Simulation summary

r²SCAN+rVV10 run on MoO3 [Cmcm, orthorhombic] finished: Mo–O nearest-neighbor distance = 1.66 Å
DFT-r2SCAN run on Zn2MoO4(TeO3) [P21] finished: Mo–O nearest-neighbor distance = 1.76 Å, Te–O nearest-neighbor distance = 1.89 Å, Zn–O nearest-neighbor distance = 1.93 Å
r²SCAN+U run on CaPd3V4O12 [R-3, rhombohedral] finished: V–O nearest-neighbor distance = 1.88 Å, Pd–O nearest-neighbor distance = 2.03 Å, Ca–O nearest-neighbor distance = 2.54 Å
r²SCAN+U+rVV10 run on CoSnBr6 [C2/c, monoclinic] finished: Co–Br nearest-neighbor distance = 2.60 Å, Sn–Br nearest-neighbor distance = 2.62 Å
DFT-r2SCAN run on YAlO3 perovskite finished: Al–O nearest-neighbor distance = 1.90 Å, Y–O nearest-neighbor distance = 2.25 Å
r²SCAN+rVV10 run on PuTe3 [Cmcm, orthorhombic] finished: smallest tellurium–tellurium separation d_min = 3.08 Å, Pu–Te nearest-neighbor distance = 3.20 Å
DFT-r2SCAN run on Hf3O3N2 [Cm, monoclinic] finished: Hf–O nearest-neighbor distance = 1.99 Å, Hf–N nearest-neighbor distance = 2.10 Å
DFT-r2SCAN run on Ba4Sc3O10 [I4/mmm, tetragonal] finished: Sc–O nearest-neighbor distance = 2.08 Å, Ba–O nearest-neighbor distance = 2.66 Å
DFT-r2SCAN run on h-ZrRuAs finished: Ru–As nearest-neighbor distance = 2.54 Å, Zr–As nearest-neighbor distance = 2.76 Å
r²SCAN+rVV10 run on NbPt2Se3 [P21/m, monoclinic] finished: Pt–Se nearest-neighbor distance = 2.46 Å, Nb–Se nearest-neighbor distance = 2.52 Å
r²SCAN+U run on BaMnP2O7 [P-1, triclinic] finished: P–O nearest-neighbor distance = 1.49 Å, Mn–O nearest-neighbor distance = 2.09 Å, Ba–O nearest-neighbor distance = 2.70 Å
r²SCAN+rVV10 run on Ba4PtP [P2/m, monoclinic] finished: Ba–Pt nearest-neighbor distance = 3.11 Å, Ba–P nearest-neighbor distance = 3.13 Å